Relaxed structures from a DFT study of atomic H adsorbed on Si-terminated MnP-type RhSi(011) (axes b < a < c) precovered with 6.3 Cl per nm²

They can include metastable forms and reference structures, such as a clean host or a free molecule. Learned potentials proposed many of the starting structures, and made any amorphous part.

A slab (Cl10HRh48Si48), relaxed in rev-vdW-DF2 with the first 48 atoms held:
107
Lattice="13.2151 0 0 -5.5688 11.9845 0 0 0 22.5" pbc="T T F"
Si 12.645 1.027 6
Si 5.431 1.414 6
Si 7.949 4.023 6
Si 0.735 4.41 6
Si 3.253 7.019 6
Si 9.255 7.406 6
Si -1.443 10.016 6
Si 4.559 10.403 6
Rh 10.353 0.718 6.726
Rh 1.421 2.201 6.726
Rh 5.657 3.714 6.726
Rh 9.94 5.197 6.726
Rh 0.961 6.71 6.726
Rh 5.244 8.194 6.726
Rh -3.735 9.707 6.726
Rh 0.548 11.19 6.726
Rh 3.475 0.243 6.992
Rh 7.711 1.756 6.992
Rh -1.221 3.239 6.992
Rh 3.015 4.752 6.992
Rh 7.298 6.235 6.992
Rh -1.681 7.748 6.992
Rh 2.602 9.231 6.992
Rh 6.838 10.744 6.992
Si 3.701 2.543 7.718
Si 9.702 2.93 7.718
Si -0.995 5.539 7.718
Si 5.006 5.926 7.718
Si 7.524 8.535 7.718
Si 0.31 8.922 7.718
Si 2.828 11.531 7.718
Si -4.386 11.918 7.718
Si 0.161 2.173 8.795
Si 6.162 2.559 8.795
Si 8.68 5.169 8.795
Si 1.466 5.556 8.795
Si 3.984 8.165 8.795
Si -3.23 8.552 8.795
Si -0.712 11.161 8.795
Si 5.289 11.548 8.795
Rh 6.848 0.35 9.521
Rh 11.084 1.863 9.521
Rh 2.152 3.346 9.521
Rh 6.388 4.859 9.521
Rh -2.544 6.343 9.521
Rh 1.692 7.856 9.521
Rh 5.975 9.339 9.521
Rh -3.004 10.852 9.521
Rh -0.457 4.388 9.708
Rh 3.739 5.926 9.704
Rh -0.952 8.928 9.722
Rh 3.363 10.388 9.71
Rh 7.556 11.919 9.704
Rh 4.239 1.408 9.767
Rh 8.445 2.936 9.799
Rh 8.048 7.376 9.76
Si 9.108 0.716 10.521
Si 1.924 1.091 10.464
Si 4.42 3.718 10.465
Si 10.476 4.084 10.485
Si -0.278 6.715 10.468
Si 5.767 7.069 10.499
Si 8.238 9.713 10.471
Si 1.067 10.059 10.475
Si 5.666 0.4 11.643
Si 6.95 3.812 11.616
Si 11.66 0.829 11.712
Si 0.951 3.401 11.704
Si 9.516 6.448 11.668
Si 2.274 6.795 11.69
Si 4.786 9.442 11.697
Si -2.413 9.778 11.694
Rh -1.385 3.184 12.195
Rh 3.012 4.56 12.153
Rh -1.649 7.574 12.217
Rh 2.455 9.146 12.161
Rh 6.848 10.586 12.187
Rh 3.366 0.102 12.262
Rh 7.644 1.593 12.345
Rh 7.177 6.123 12.318
Rh 0.717 1.123 12.429
Rh 0.324 5.603 12.403
Rh 4.533 7.144 12.425
Rh 8.823 8.619 12.425
Rh 5.016 2.631 12.497
Rh 9.204 4.157 12.487
Rh -0.134 10.142 12.475
Rh 4.126 11.622 12.456
Si 9.946 1.967 13.288
Si 2.716 2.321 13.261
Si 5.087 4.973 13.304
Si -1.92 5.32 13.282
Si 0.549 7.917 13.262
Si 6.527 8.357 13.252
Si -4.175 10.916 13.276
Si 1.901 11.2 13.318
H -1.746 11.83 13.766
Cl 6.364 1.949 14.421
Cl 8.04 5.169 14.401
Cl 10.276 1.779 15.323
Cl 2.361 2.487 15.293
Cl -1.908 5.422 15.348
Cl 0.919 7.692 15.288
Cl 6.267 8.548 15.296
Cl -4.014 10.774 15.337
Cl 4.87 5.13 15.355
Cl 2.087 11.078 15.378

A slab (Cl10HRh48Si48), relaxed in rev-vdW-DF2 with the first 48 atoms held:
107
Lattice="13.2151 0 0 -5.5688 11.9845 0 0 0 22.5" pbc="T T F"
Si 12.645 1.027 6
Si 5.431 1.414 6
Si 7.949 4.023 6
Si 0.735 4.41 6
Si 3.253 7.019 6
Si 9.255 7.406 6
Si -1.443 10.016 6
Si 4.559 10.403 6
Rh 10.353 0.718 6.726
Rh 1.421 2.201 6.726
Rh 5.657 3.714 6.726
Rh 9.94 5.197 6.726
Rh 0.961 6.71 6.726
Rh 5.244 8.194 6.726
Rh -3.735 9.707 6.726
Rh 0.548 11.19 6.726
Rh 3.475 0.243 6.992
Rh 7.711 1.756 6.992
Rh -1.221 3.239 6.992
Rh 3.015 4.752 6.992
Rh 7.298 6.235 6.992
Rh -1.681 7.748 6.992
Rh 2.602 9.231 6.992
Rh 6.838 10.744 6.992
Si 3.701 2.543 7.718
Si 9.702 2.93 7.718
Si -0.995 5.539 7.718
Si 5.006 5.926 7.718
Si 7.524 8.535 7.718
Si 0.31 8.922 7.718
Si 2.828 11.531 7.718
Si -4.386 11.918 7.718
Si 0.161 2.173 8.795
Si 6.162 2.559 8.795
Si 8.68 5.169 8.795
Si 1.466 5.556 8.795
Si 3.984 8.165 8.795
Si -3.23 8.552 8.795
Si -0.712 11.161 8.795
Si 5.289 11.548 8.795
Rh 6.848 0.35 9.521
Rh 11.084 1.863 9.521
Rh 2.152 3.346 9.521
Rh 6.388 4.859 9.521
Rh -2.544 6.343 9.521
Rh 1.692 7.856 9.521
Rh 5.975 9.339 9.521
Rh -3.004 10.852 9.521
Rh 4.239 1.4 9.709
Rh 8.438 2.936 9.716
Rh -0.447 4.408 9.749
Rh 8.058 7.38 9.705
Rh -0.954 8.926 9.707
Rh 7.565 11.916 9.736
Rh 3.746 5.929 9.793
Rh 3.351 10.382 9.769
Si 8.255 9.706 10.45
Si 9.122 0.724 10.487
Si 1.944 1.073 10.47
Si 4.412 3.712 10.521
Si 10.474 4.065 10.5
Si -0.277 6.713 10.474
Si 5.773 7.077 10.48
Si 1.068 10.066 10.504
Si 2.248 6.811 11.617
Si 4.775 9.428 11.624
Si 5.669 0.457 11.7
Si 11.67 0.874 11.683
Si 0.941 3.409 11.666
Si 6.964 3.815 11.71
Si 9.461 6.412 11.701
Si -2.427 9.802 11.693
Rh -1.699 7.572 12.148
Rh 3.332 0.161 12.16
Rh 7.747 1.585 12.206
Rh 7.123 6.182 12.188
Rh 6.766 10.593 12.243
Rh -1.375 3.2 12.26
Rh 2.945 4.59 12.335
Rh 2.474 9.129 12.322
Rh 0.728 1.151 12.449
Rh 9.216 4.149 12.44
Rh 8.81 8.62 12.396
Rh -0.164 10.147 12.432
Rh 4.999 2.631 12.456
Rh 0.311 5.651 12.523
Rh 4.508 7.161 12.493
Rh 4.162 11.62 12.492
Si -4.182 10.917 13.243
Si 9.926 1.972 13.3
Si 2.76 2.216 13.304
Si 5.247 4.964 13.286
Si -1.998 5.349 13.291
Si 0.378 7.979 13.315
Si 6.584 8.31 13.286
Si 1.84 11.357 13.266
H 5.743 11.062 13.513
Cl 1.68 4.951 14.423
Cl 3.348 8.17 14.407
Cl 5.573 4.763 15.321
Cl -2.376 5.571 15.315
Cl -3.834 10.723 15.274
Cl 1.583 11.566 15.31
Cl 10.197 1.845 15.351
Cl 2.943 2.086 15.364
Cl 0.169 8.158 15.364
Cl 6.642 8.366 15.351

A slab (Cl10HRh48Si48), relaxed in rev-vdW-DF2 with the first 48 atoms held:
107
Lattice="13.2151 0 0 -5.5688 11.9845 0 0 0 22.5" pbc="T T F"
Si 12.645 1.027 6
Si 5.431 1.414 6
Si 7.949 4.023 6
Si 0.735 4.41 6
Si 3.253 7.019 6
Si 9.255 7.406 6
Si -1.443 10.016 6
Si 4.559 10.403 6
Rh 10.353 0.718 6.726
Rh 1.421 2.201 6.726
Rh 5.657 3.714 6.726
Rh 9.94 5.197 6.726
Rh 0.961 6.71 6.726
Rh 5.244 8.194 6.726
Rh -3.735 9.707 6.726
Rh 0.548 11.19 6.726
Rh 3.475 0.243 6.992
Rh 7.711 1.756 6.992
Rh -1.221 3.239 6.992
Rh 3.015 4.752 6.992
Rh 7.298 6.235 6.992
Rh -1.681 7.748 6.992
Rh 2.602 9.231 6.992
Rh 6.838 10.744 6.992
Si 3.701 2.543 7.718
Si 9.702 2.93 7.718
Si -0.995 5.539 7.718
Si 5.006 5.926 7.718
Si 7.524 8.535 7.718
Si 0.31 8.922 7.718
Si 2.828 11.531 7.718
Si -4.386 11.918 7.718
Si 0.161 2.173 8.795
Si 6.162 2.559 8.795
Si 8.68 5.169 8.795
Si 1.466 5.556 8.795
Si 3.984 8.165 8.795
Si -3.23 8.552 8.795
Si -0.712 11.161 8.795
Si 5.289 11.548 8.795
Rh 6.848 0.35 9.521
Rh 11.084 1.863 9.521
Rh 2.152 3.346 9.521
Rh 6.388 4.859 9.521
Rh -2.544 6.343 9.521
Rh 1.692 7.856 9.521
Rh 5.975 9.339 9.521
Rh -3.004 10.852 9.521
Rh 4.238 1.399 9.706
Rh 8.436 2.936 9.713
Rh -0.448 4.407 9.746
Rh 8.058 7.377 9.702
Rh -0.954 8.924 9.706
Rh 7.564 11.914 9.743
Rh 3.746 5.93 9.794
Rh 3.348 10.376 9.763
Si 8.26 9.699 10.446
Si 9.112 0.726 10.483
Si 1.946 1.074 10.464
Si 4.412 3.712 10.518
Si 10.472 4.065 10.496
Si -0.276 6.71 10.474
Si 5.771 7.08 10.476
Si 1.066 10.066 10.502
Si 2.246 6.81 11.617
Si 4.778 9.437 11.635
Si 5.667 0.459 11.699
Si 11.659 0.863 11.7
Si 0.94 3.409 11.664
Si 6.96 3.82 11.712
Si 9.463 6.409 11.699
Si -2.422 9.798 11.687
Rh -1.698 7.569 12.148
Rh 3.333 0.162 12.157
Rh 7.731 1.599 12.206
Rh -1.375 3.196 12.249
Rh 7.124 6.182 12.181
Rh 2.942 4.591 12.333
Rh 2.473 9.126 12.319
Rh 6.77 10.593 12.266
Rh 0.727 1.149 12.439
Rh 9.216 4.147 12.44
Rh 8.815 8.616 12.397
Rh -0.165 10.147 12.432
Rh 4.136 11.626 12.446
Rh 4.993 2.634 12.455
Rh 0.311 5.649 12.523
Rh 4.509 7.161 12.489
Si -4.152 10.919 13.231
Si 9.921 1.965 13.283
Si 2.756 2.215 13.301
Si 5.245 4.965 13.285
Si -1.997 5.345 13.29
Si 0.379 7.979 13.315
Si 6.585 8.305 13.28
Si 1.835 11.359 13.259
H 6.335 10.847 13.778
Cl 1.685 4.956 14.423
Cl 3.356 8.181 14.405
Cl 10.228 1.785 15.326
Cl 5.567 4.761 15.32
Cl -2.374 5.555 15.316
Cl 6.671 8.317 15.346
Cl -3.845 10.719 15.267
Cl 1.599 11.56 15.306
Cl 2.928 2.086 15.362
Cl 0.173 8.152 15.365

A slab (Cl10HRh48Si48), relaxed in rev-vdW-DF2 with the first 48 atoms held:
107
Lattice="13.2151 0 0 -5.5688 11.9845 0 0 0 22.5" pbc="T T F"
Si 12.645 1.027 6
Si 5.431 1.414 6
Si 7.949 4.023 6
Si 0.735 4.41 6
Si 3.253 7.019 6
Si 9.255 7.406 6
Si -1.443 10.016 6
Si 4.559 10.403 6
Rh 10.353 0.718 6.726
Rh 1.421 2.201 6.726
Rh 5.657 3.714 6.726
Rh 9.94 5.197 6.726
Rh 0.961 6.71 6.726
Rh 5.244 8.194 6.726
Rh -3.735 9.707 6.726
Rh 0.548 11.19 6.726
Rh 3.475 0.243 6.992
Rh 7.711 1.756 6.992
Rh -1.221 3.239 6.992
Rh 3.015 4.752 6.992
Rh 7.298 6.235 6.992
Rh -1.681 7.748 6.992
Rh 2.602 9.231 6.992
Rh 6.838 10.744 6.992
Si 3.701 2.543 7.718
Si 9.702 2.93 7.718
Si -0.995 5.539 7.718
Si 5.006 5.926 7.718
Si 7.524 8.535 7.718
Si 0.31 8.922 7.718
Si 2.828 11.531 7.718
Si -4.386 11.918 7.718
Si 0.161 2.173 8.795
Si 6.162 2.559 8.795
Si 8.68 5.169 8.795
Si 1.466 5.556 8.795
Si 3.984 8.165 8.795
Si -3.23 8.552 8.795
Si -0.712 11.161 8.795
Si 5.289 11.548 8.795
Rh 6.848 0.35 9.521
Rh 11.084 1.863 9.521
Rh 2.152 3.346 9.521
Rh 6.388 4.859 9.521
Rh -2.544 6.343 9.521
Rh 1.692 7.856 9.521
Rh 5.975 9.339 9.521
Rh -3.004 10.852 9.521
Rh 4.237 1.393 9.713
Rh 8.436 2.929 9.707
Rh 3.739 5.935 9.716
Rh 8.057 7.395 9.711
Rh -0.956 8.918 9.732
Rh 3.375 10.396 9.74
Rh -0.472 4.375 9.753
Rh 7.572 11.921 9.794
Si 9.119 0.713 10.475
Si 1.953 1.089 10.491
Si 4.411 3.725 10.468
Si 10.461 4.071 10.493
Si -0.257 6.708 10.456
Si 5.762 7.068 10.468
Si 8.233 9.7 10.526
Si 1.083 10.056 10.482
Si 11.643 0.807 11.615
Si 5.642 0.417 11.701
Si 0.991 3.464 11.666
Si 6.966 3.8 11.688
Si 9.454 6.435 11.675
Si 2.278 6.83 11.719
Si 4.762 9.394 11.664
Si -2.452 9.846 11.688
Rh 7.7 1.569 12.149
Rh 3.305 0.205 12.212
Rh 3.032 4.598 12.208
Rh 7.146 6.148 12.157
Rh -1.758 7.614 12.242
Rh 2.44 9.182 12.236
Rh -1.346 3.127 12.293
Rh 6.771 10.574 12.336
Rh 5.007 2.617 12.403
Rh 9.23 4.148 12.424
Rh 0.282 5.636 12.422
Rh -0.184 10.133 12.418
Rh 0.68 1.171 12.492
Rh 4.554 7.141 12.453
Rh 8.819 8.632 12.476
Rh 4.139 11.634 12.526
Si 0.528 7.943 13.244
Si 9.774 1.979 13.314
Si 2.764 2.347 13.282
Si 5.234 4.924 13.26
Si -2 5.351 13.255
Si 6.578 8.207 13.309
Si -4.152 10.973 13.294
Si 1.827 11.323 13.282
H -2.158 7.909 13.753
Cl -0.509 2.164 14.392
Cl 5.501 10.924 14.428
Cl 2.763 2.461 15.347
Cl 5.599 4.71 15.287
Cl -2.151 5.441 15.318
Cl 0.763 7.787 15.297
Cl -3.817 10.784 15.329
Cl 1.427 11.531 15.304
Cl 9.536 2.149 15.362
Cl 6.792 8.069 15.366
